First-principles data

With CCSD(T)//ωB97X-D3(BJ), we obtain for the gas-phase reaction Ti(CH₃O)₂F₂ + CH₃OH → Ti(CH₃O)₃F + HF (remark: the same calculation in ωB97M-V missed its lab check on activation energies; the saddle lies below the separated products; its basis overbinds saddles with such heavy atoms, so the barrier is probably too low) an enthalpy barrier at 298 K with respect to the free reactants on the singlet potential energy surface of 9.5 kJ mol⁻¹.
With PBE0-D3(BJ)//ωB97X-D3(BJ), we obtain for the gas-phase silylation Cu(P(CH3)3)(acac) + Si2H6 → Cu(P(CH3)3)(SiH3) + SiH3OC(CH3)(CHC(CH3)(O)) (acac: acetylacetonate) (remark: not checked against measurements) an enthalpy barrier at 298 K with respect to the free reactants on the singlet potential energy surface of 62.5 kJ mol⁻¹.
With rev-vdW-DF2//PBE0-D3(BJ), we obtain for the gas-phase reaction Zn(C2H5)2 → ZnH(C2H5) + C2H4 (remark: the same calculation in ωB97M-V missed its lab check on main-group barriers) an enthalpy barrier at 298 K for one step of 171.5 kJ mol⁻¹.
Calculations on the gas-phase addition pathway from MoO₂Cl₂ + GeH₄ to Mo(GeH₃O)(OH)Cl₂ with r2SCAN-D4//ωB97X-D3(BJ) (remark: not checked against measurements) yield an enthalpy barrier at 298 K with respect to the free reactants on the singlet potential energy surface of 149.9 kJ mol⁻¹.
Calculations on the gas-phase protolysis Mo(OH)2Cl3 + H2O → Mo(OH)3Cl2 + HCl with r2SCAN-D4//ωB97X-D3(BJ) (remark: the same calculation in ωB97M-V missed its lab check on activation energies; the saddle lies below the separated products) yield a ΔH‡ (298 K, doublet path, vs. separated reactants) of -4.4 kJ mol⁻¹.
Calculations on the gas-phase protolysis SiH2I2 + CH3CH2OH → SiH2IOCH2CH3 + HI with ωB97M-V//ωB97X-D3(BJ) (remark: this method missed its lab check on activation energies) yield an enthalpy barrier at 298 K with respect to the free reactants on the singlet potential energy surface of 15.9 kJ mol⁻¹.
Calculations on SiH₂I₂ + SiF₂ → SiH₂ISiF₂I (insertion, gas phase) with CCSD(T)//ωB97X-D3(BJ) (remark: the same calculation in ωB97M-V missed its lab check on activation energies; its basis overbinds saddles with such heavy atoms, so the barrier is probably too low) yield an enthalpy barrier at 298 K with respect to the free reactants on the singlet potential energy surface of 57.0 kJ mol⁻¹.
With CCSD(T)//ωB97X-D3(BJ), we obtain for the gas-phase formation of PtClF(CO)₂ and SiClF₃ from PtCl₂(CO)₂ and SiF₄ via ligand exchange (remark: not checked against measurements; its basis overbinds saddles with such heavy atoms, so the barrier is probably too low) an enthalpy barrier at 298 K with respect to the free reactants on the singlet potential energy surface of 145.3 kJ mol⁻¹.
Calculations on the gas-phase formation of SiBr₃Cl and BBrCl₂ from SiBr₄ and BCl₃ via ligand exchange with PBE0-D3(BJ)//ωB97X-D3(BJ) (remark: not checked against measurements) yield an enthalpy barrier at 298 K with respect to the free reactants on the singlet potential energy surface of 127.0 kJ mol⁻¹.
With PBE0-D3(BJ)//ωB97X-D3(BJ), we obtain for the gas-phase reaction In(CH₃)I₂ + HI → InI₃ + CH₄ (remark: the same calculation in ωB97M-V missed its lab check on activation energies) an enthalpy barrier at 298 K with respect to the free reactants on the singlet potential energy surface of 34.3 kJ mol⁻¹.
Calculations on the gas-phase formation of Ir(C₂H₅)(CO)₃ and Al(C₂H₅)₂Cl from IrCl(CO)₃ and Al(C₂H₅)₃ via ligand exchange with ωB97M-V//ωB97X-D3(BJ) (remark: not checked against measurements) yield an enthalpy barrier at 298 K with respect to the free reactants on the singlet potential energy surface of -47.0 kJ mol⁻¹.
With ωB97M-V//ωB97X-D3(BJ), we obtain for the gas-phase ligand exchange SiHCl3 + SnCl4 → SiCl4 + SnHCl3 (remark: not checked against measurements) an enthalpy barrier at 298 K with respect to the free reactants on the singlet potential energy surface of 147.5 kJ mol⁻¹.
Calculations on the gas-phase reaction Rh(CH₂CHCH₂)(CO)₂ + CH₃SH → Rh(CH₃S)(CO)₂ + CH₃CHCH₂ with r2SCAN-D4//ωB97X-D3(BJ) (remark: the same calculation in ωB97M-V missed its lab check on activation energies; the saddle lies below the separated products) yield an enthalpy barrier at 298 K with respect to the free reactants on the singlet potential energy surface of 8.6 kJ mol⁻¹.
With PBE0-D3(BJ)//ωB97X-D3(BJ), we obtain for the gas-phase protolysis Rh(EtCp)(chd) + HI → Rh(chd)I + EtCpH (EtCpH: 1-ethylcyclopentadiene, chd: 1,3-cyclohexadiene) (remark: the same calculation in ωB97M-V missed its lab check on activation energies; the saddle lies below the separated products) an enthalpy barrier at 298 K with respect to the free reactants on the singlet potential energy surface of 31.9 kJ mol⁻¹.
With PW6B95-D3(BJ)//ωB97X-D3(BJ), we obtain for the gas-phase protolysis Ir(EtCp)(CO)2 + N2H4 → Ir(NH2NH)(CO)2 + EtCpH (EtCpH: 1-ethylcyclopentadiene) (remark: the same calculation in ωB97M-V missed its lab check on activation energies) an enthalpy barrier at 298 K with respect to the free reactants on the singlet potential energy surface of 111.5 kJ mol⁻¹.
With r2SCAN-D4//ωB97X-D3(BJ), we obtain for the gas-phase reaction Al(C₂H₅)(NH₂)₂ + NH₃ → Al(NH₂)₃ + C₂H₆ (remark: the same calculation in ωB97M-V missed its lab check on activation energies) an enthalpy barrier at 298 K with respect to the free reactants on the singlet potential energy surface of 23.1 kJ mol⁻¹.
Calculations on the vapor-phase protolysis RhCp(CO)2 + CH₃SH → Rh(CH₃S)(CO)₂ + C5H6 with r2SCAN-D4//ωB97X-D3(BJ) (remark: the same calculation in ωB97M-V missed its lab check on activation energies; the saddle lies below the separated products; part of the path wasn't followed, so the barrier may be higher) yield an enthalpy barrier at 298 K with respect to the free reactants on the singlet potential energy surface of 42.7 kJ mol⁻¹.
Calculations on the gas-phase reaction SiCl₄ + PH₃ → PH₂SiCl₃ + HCl with r2SCAN-D4//ωB97X-D3(BJ) (remark: the same calculation in ωB97M-V missed its lab check on activation energies) yield an enthalpy barrier at 298 K with respect to the free reactants on the singlet potential energy surface of 155.1 kJ mol⁻¹.
With PW6B95-D3(BJ)//ωB97X-D3(BJ), we obtain for the gas-phase reaction Mo(OH)₃Cl₂ + H₂O → Mo(OH)₄Cl + HCl (remark: the same calculation in ωB97M-V missed its lab check on activation energies) a ΔH‡ (298 K, doublet path, vs. separated reactants) of 19.4 kJ mol⁻¹.
With PBE0-D3(BJ)//ωB97X-D3(BJ), we obtain for the gas-phase protolysis WH2Cp2 + H2O2 → WH(OOH)Cp2 + H2 (remark: the same calculation in ωB97M-V missed its lab check on activation energies) an enthalpy barrier at 298 K with respect to the free reactants on the singlet potential energy surface of 195.6 kJ mol⁻¹.
With PW6B95-D3(BJ)//ωB97X-D3(BJ), we obtain for the gas-phase formation of NiClI and SiH₂ClI from NiCl₂ and SiH₂I₂ via ligand exchange (remark: not checked against measurements) an enthalpy of activation at 298 K (triplet pathway, from separated reactants) of -10.6 kJ mol⁻¹.
With r2SCAN-D4//ωB97X-D3(BJ), we obtain for the gas-phase silylation NbH3Cp2 + Si2H6 → NbH2(SiH3)Cp2 + SiH4 (remark: not checked against measurements) an enthalpy barrier at 298 K with respect to the free reactants on the singlet potential energy surface of 179.2 kJ mol⁻¹.
Calculations on the gas-phase protonolysis Al(CH₃CH(CH₃)O)(CH₃)I + HI → Al(CH₃CH(CH₃)O)I2 + CH₄ with PW6B95-D3(BJ)//ωB97X-D3(BJ) (remark: the same calculation in ωB97M-V missed its lab check on activation energies) yield an enthalpy barrier at 298 K with respect to the free reactants on the singlet potential energy surface of 19.6 kJ mol⁻¹.
With ωB97M-V//ωB97X-D3(BJ), we obtain for the ligand exchange Zr(N(CH₃)₂)4 + Si₂H₆ → ZrH(N(CH₃)₂)3 + CH₃N(CH₃)SiH₂SiH₃ in the gas phase (remark: not checked against measurements; the saddle lies below the separated products) an enthalpy barrier at 298 K with respect to the free reactants on the singlet potential energy surface of 11.9 kJ mol⁻¹.